| Compound | Case | Functional | Remark | Result |
|---|---|---|---|---|
| reactant complex (RC) of the protolysis Sn(CH3O)Cl(g) + CH3OH(g) → Sn(CH3O)2(g) + HCl(g) | singlet state | r2SCAN-D4//ωB97X-D3(BJ) | not checked against measurements | enthalpy at 298 K relative to the separated reactants -59.9 kJ/mol |
| SiH3SiHSiH3* on Co/Si-terminated CoSi(100) precovered with 4.3 PF3/nm² | surface cell area 1.17 nm² | rev-vdW-DF2 | an adsorbate has partly split | shortest bond from adsorbate Si to surface Co 2.20 Å; shortest bond from adsorbate Si to surface Si 2.54 Å; shortest bond from adsorbate H to surface Si 1.67 Å; longest Si-H bond length within the adsorbate 1.75 Å; longest Si-Si bond length within the adsorbate 2.91 Å |
| BAs (F-43m) with S on 1.56% of the As sites (5.7×10²⁰ cm⁻³) | periodic array of neutral dopants, at the undoped r2SCAN lattice, no spin-orbit coupling | TASK on r2SCAN geometries | the same calculation in HSE06 missed its lab check | calculated change in the band gap (undoped host with as many electrons in jellium) -0.010 eV; optical effective mass (undoped host with as many electrons in jellium) 0.312 m_e; unscreened plasma energy (undoped host with as many electrons in jellium) 1.59 eV |
| amorphous ternary oxide containing indium and zinc in a mole ratio of 1 to 2 | O atom (bonded to 1 In and 3 Zn at 1.96 to 2.20 Å), quenched, defect-free, sample ID 6 | r2SCAN with semicore states | such values missed their lab check; a learned potential made the glass | quadrupole coupling C_Q of ¹⁷O -2.19 MHz |